DFT results

triclinic Ge1 Si5 Ta1 Ti2 [P1] was studied in PET-OMAD-S (machine-learned potential), where its incompressibility equals 148 GPa.